First-principles data

Formula  Symmetry  Functional  Result
orthorhombic manganese orthostannate  Imma, #74  r2SCAN+U  elastic constant (C11) 196 GPa; elastic constant (C12) 85.1 GPa; elastic constant (C13) 121 GPa; elastic constant (C22) 264 GPa; elastic constant (C23) 118 GPa; elastic constant (C33) 192 GPa
monoclinic Li1 O8 W2 Yb1  P2/c, #13  r2SCAN  elastic constant (C46) 14.8 GPa
C10H10N8Ni  P-1  r2SCAN+rVV10  elastic constant (C11) 31.8 GPa; elastic constant (C12) 7.2 GPa; elastic constant (C13) 7.6 GPa; elastic constant (C22) 14.1 GPa; elastic constant (C23) 11.0 GPa; elastic constant (C33) 26.9 GPa
Sr2Ca3As4  P21/c  r2SCAN+rVV10  elastic constant (C11) 81.1 GPa; elastic constant (C12) 22.4 GPa; elastic constant (C13) 29.2 GPa; elastic constant (C22) 94.2 GPa; elastic constant (C23) 31.6 GPa; elastic constant (C33) 100 GPa
trigonal C2 Hf1 Sb2 Ti3  P3m1, #156  r2SCAN  elastic constant (C11) 195 GPa; elastic constant (C12) 150 GPa; elastic constant (C13) 96.6 GPa; elastic constant (C33) 246 GPa; elastic constant (C44) 103 GPa; elastic constant (C14) -3.3 GPa
β-magnesium arsenide  P-3m1, #164  r2SCAN  elastic constant (C11) 109 GPa; elastic constant (C12) 50.1 GPa; elastic constant (C13) 27.8 GPa; elastic constant (C33) 102 GPa; elastic constant (C44) 27.0 GPa; elastic constant (C14) -15.6 GPa
orthorhombic Co1 Er1 Si2  Cmcm, #63  r2SCAN  elastic constant (C44) 81.7 GPa; elastic constant (C55) 51.8 GPa; elastic constant (C66) 67.5 GPa
monoclinic Au4 Sn1  C2/m, #12  r2SCAN  elastic constant (C44) 30.1 GPa; elastic constant (C55) 12.6 GPa; elastic constant (C66) 21.0 GPa; elastic constant (C15) -2.2 GPa; elastic constant (C25) -2.9 GPa; elastic constant (C35) -14.9 GPa
Ca2FePtO6  P21/c  r2SCAN+U  elastic constant (C11) 251 GPa; elastic constant (C12) 140 GPa; elastic constant (C13) 115 GPa; elastic constant (C22) 271 GPa; elastic constant (C23) 121 GPa; elastic constant (C33) 282 GPa
Ba2AuAl  R3m  r2SCAN+rVV10  elastic constant (C11) 39.1 GPa; elastic constant (C12) 13.8 GPa; elastic constant (C13) 3.8 GPa; elastic constant (C33) 19.3 GPa; elastic constant (C44) 0.6 GPa; elastic constant (C14) 1.1 GPa
monoclinic zinc hydrazinecarboxylate  Pc, #7  r2SCAN+rVV10  elastic constant (C11) 40.6 GPa; elastic constant (C12) 16.1 GPa; elastic constant (C13) 33.1 GPa; elastic constant (C22) 55.4 GPa; elastic constant (C23) 26.7 GPa; elastic constant (C33) 72.9 GPa
tetragonal Sb4 Te1 Y5  I4/m, #87  r2SCAN+rVV10  elastic constant (C11) 147 GPa; elastic constant (C12) 33.8 GPa; elastic constant (C13) 18.3 GPa; elastic constant (C33) 166 GPa; elastic constant (C44) 28.5 GPa; elastic constant (C66) 44.2 GPa